Computed values

Cl1 F1 Na6 O8 S2 [Fm-3m, #225] was studied in diffusion Monte Carlo on cohesion (with LDA's fixed nodes, against r2SCAN), where its change in cohesive energy on going from DFT to diffusion QMC equals -0.05 eV/atom.